Simulation summary

Crystal, Symmetry, Case, Functional, Remark, Energy of substitution [eV]
In6P5As, Pmm2, "zinc incorporated on the indium sublattice (site 4 of 4), 1 out of 12", AM05, doubtful: it includes the strain energy of another functional's geometry, 0.9
Ni3In, P63/mmc, "Ta substituting for In, 1 in 6", DFT (PBEsol), -, -1.3
intermetallic W2MoAl, Ama2, "niobium incorporated on the molybdenum sublattice, 1 out of 8", r2SCAN+rVV10, -, -0.1
D022 TiAl3, I4/mmm, "Mo substituting for Ti, 1 in 9", r2SCAN+SOC, -, 0.2
CuPS3, P4_2/mnm, "silicon incorporated on the phosphorus sublattice, 1 out of 8", HSE06 hybrid DFT, -, -0.5
NiAs-type titanium monoselenide, -, "scandium incorporated on the titanium sublattice, 1 out of 18", PET-OMat-S (machine-learned potential), -, -0.8
cadmium zinc selenide (CdZn5Se6), C222, "gallium incorporated on the zinc sublattice (site 1 of 3), 1 out of 10", DFT-LDA, doubtful: it includes the strain energy of another functional's geometry, 1.2
Ga8Te3Se4S, P1, "bismuth incorporated on the tellurium sublattice (site 1 of 3), 1 out of 6", DFT-LDA, doubtful: it includes the strain energy of another functional's geometry, 1.3